DFT results

| Formula | System | Theory | Remark | Activation energy for reaction out of the adsorbed state from the Arrhenius equation at 250 °C [eV] | log10 of the rate constant from the adsorbed state in s⁻¹ at 250 °C | log10 kr (reverse reaction, kr in s⁻¹) at 250 °C | log10 γ (γ = reaction probability per collision) at 250 °C |
|---|---|---|---|---|---|---|---|
| OH-terminated wz-CoO(0001), 5.7 bridge-bonded OH per nm², a model for cobalt's native oxide | reaction C5H7O2* + H2 → Hacac + H* at a full inhibitor layer of acetylacetone (enol) (bound by Hacac + OH* → C5H7O2* + H2O; 2.8 per nm²), 1.40 nm² cell, gas at 10 Pa | transition-state theory on optB88-vdW//r2SCAN+rVV10 | r2SCAN+rVV10 missed its lab check on layers' densities and losses; a higher saddle may lie on the way; this method nearly closes the oxide's gap | 1.25 | -0.3 | 12.0 | -14.3 |